First-principles data

Cd4Zn2S3Te3 in P1, V_Cd (q = 0) center (site 2 of 4), 24-atom simulation cell, with respect to the elemental phases by r2SCAN+rVV10 => defect formation energy 2.57 eV
Cd2SnSiO6 in R3, V_O (q = 0) center (next to 1 Si), 40-atom simulation cell, with respect to the elemental phases by HSE06 => defect formation energy 3.94 eV
ordered W0.75Mo0.25 in P4/mmm, O_i (q = 0) center, 32-atom simulation cell, with respect to the elemental phases by r2SCAN => defect formation energy 0.51 eV
CuSeO4 in C2/c, neutral Se vacancy, 36-atom cell, from the pure elements by r2SCAN => defect formation energy 5.09 eV
IrZnGa4 in I4/mcm, neutral H interstitial, 24-atom cell, from the pure elements by r2SCAN+SOC => defect formation energy 0.25 eV
InGaSe2 in P3m1, neutral Ga vacancy (site 2 of 2), 32-atom cell, from the pure elements by PET-OMat-S+D3(BJ) (machine-learned potential) => defect formation energy 1.95 eV
Ge2SiC in Pm, V_C (q = 0) center (site 1 of 3), 24-atom simulation cell, with respect to the elemental phases by r2SCAN => defect formation energy 0.32 eV
Zr2NbSi2 in P4/mbm, H_i (q = 0) center, 30-atom simulation cell, with respect to the elemental phases by r2SCAN => defect formation energy -0.87 eV